Computed values

We ran PBEsol on LiTaO3 (space group R-3c) and found that its density is 7.367 g/cm³, its mean distance to the nearest neighbour is 1.973 Å, its lattice constant a is 5.190 Å, its lattice constant c is 13.68 Å and its mean distance from Li to its 3 nearest neighbours is 1.971 Å. Experiment gives it a = 5.22, c = 13.763 Å (trigonal). Experiment gives LiTaO3 (R3c) a density of 7450 kg/m³ (single crystal, trigonal 3m).
When ordered Al₀.₅Ga₀.₅N (space group Pmc2₁) is calculated with PBEsol, the density is 4.745 g/cm³, the mean distance to the nearest neighbour is 1.905 Å, the mean distance from Ga to its 4 nearest neighbours is 1.949 Å and the mean distance from Al to its 4 nearest neighbours is 1.894 Å.
We ran r²SCAN on AsIn₈PSb₆ (space group Imm2) and found that its density is 5.498 g/cm³, its mean distance to the nearest neighbour is 2.723 Å, its lattice constant a is 9.074 Å, its lattice constant b is 9.088 Å, its lattice constant c is 12.86 Å and its mean distance from As to its 4 nearest neighbours is 2.707 Å.
When AsBiF₁₀ (space group P4/m) is calculated with PBE+D3(BJ), the density is 4.219 g/cm³, the mean distance to the nearest neighbour is 1.890 Å, the lattice constant c is 4.156 Å, the mean distance from Bi to its 6 nearest neighbours is 2.018 Å and the mean distance from As to its 6 nearest neighbours is 1.836 Å.
We ran r²SCAN on LaPbSiZn₃ (space group P6₃/mmc) and found that its density is 7.475 g/cm³, its mean distance to the nearest neighbour is 2.856 Å, its lattice constant a is 5.758 Å, its lattice constant c is 8.823 Å, its mean distance from Si to its 6 nearest neighbours is 2.762 Å and its mean distance from Pb to its 6 nearest neighbours is 2.762 Å.
We ran PBE on GeO₂ (space group P6₃/mmc) and found that its density is 2.651 g/cm³, its mean distance to the nearest neighbour is 1.746 Å, its lattice constant a is 5.702 Å, its lattice constant c is 9.309 Å and its mean distance from Ge to its 4 nearest neighbours is 1.746 Å. When GeO2 (amorphous) is measured, the density is 3.64 g/cm³.
When CdPb₂Se₅SnZn (space group Cm) is calculated with PBE, the density is 6.793 g/cm³, the mean distance to the nearest neighbour is 2.765 Å, the lattice constant a is 13.92 Å, the lattice constant b is 4.103 Å, the lattice constant c is 10.51 Å and the β of the conventional cell is 115.8 °.
When AlLiSr (space group P6₃/mmc) is calculated with PBEsol, the density is 2.434 g/cm³, the mean distance to the nearest neighbour is 3.045 Å, the lattice constant a is 5.074 Å, the lattice constant c is 14.88 Å and the mean distance from Al to its 3 nearest neighbours is 2.887 Å.
We ran PBE on AsGa₅N₃P (space group Cm) and found that its density is 5.372 g/cm³, its mean distance to the nearest neighbour is 2.069 Å, its lattice constant a is 11.76 Å, its lattice constant b is 3.515 Å, its lattice constant c is 8.600 Å and its β of the conventional cell is 120.3 °.
We ran PBEsol on Si3Ge3N8 (space group P-6) and found that its density is 4.323 g/cm³, its mean distance to the nearest neighbour is 1.766 Å, its lattice constant a is 7.834 Å, its lattice constant c is 2.994 Å and its mean distance from Si to its 4 nearest neighbours is 1.747 Å.
When CoO₃Sn (space group R3c) is calculated with PBE (remark: not the ground state), the density is 6.447 g/cm³, the mean distance to the nearest neighbour is 2.041 Å, the lattice constant a is 5.332 Å, the lattice constant c is 14.16 Å and the mean distance from Co to its 6 nearest neighbours is 2.148 Å.
When Au₃Ga₃Sb₂ (space group Pmm2) is calculated with PBE, the density is 9.195 g/cm³, the mean distance to the nearest neighbour is 2.631 Å, the lattice constant a is 4.633 Å, the lattice constant b is 8.067 Å, the lattice constant c is 5.043 Å and the mean distance from Ga to its 4 nearest neighbours is 2.669 Å.
We ran PBE on ordered Hf₀.₆₂₅Zr₀.₃₇₅Si (space group C2) and found that its density is 8.334 g/cm³, its mean distance to the nearest neighbour is 2.579 Å, its lattice constant a is 8.376 Å, its lattice constant b is 9.884 Å, its lattice constant c is 7.482 Å and its β of the conventional cell is 116.5 °.
When NbRe₂Si₈Ta (space group P-1) is calculated with PBE, the density is 8.684 g/cm³, the mean distance to the nearest neighbour is 2.634 Å, the lattice constant a is 4.576 Å, the lattice constant b is 6.455 Å, the lattice constant c is 6.497 Å and the mean distance from Nb to its 10 nearest neighbours is 2.649 Å.
When AlAs₆BGa₂In₂ (space group Cm) is calculated with PBEsol, the density is 5.235 g/cm³, the mean distance to the nearest neighbour is 2.359 Å, the lattice constant a is 13.17 Å, the lattice constant b is 3.972 Å, the lattice constant c is 11.48 Å and the β of the conventional cell is 115.3 °.
We ran r²SCAN on Al₄AsGa₂P₂Sb₃ (space group P1) and found that its density is 4.162 g/cm³, its mean distance to the nearest neighbour is 2.452 Å, its lattice constant a is 7.151 Å, its lattice constant b is 7.152 Å, its lattice constant c is 7.155 Å and its mean distance from As to its 4 nearest neighbours is 2.485 Å.